Computed values

Calculations on orthorhombic LiHS (Ama2) with AM05 yield a relative energy vs. the Pcca polymorph of 0.070 meV/atom.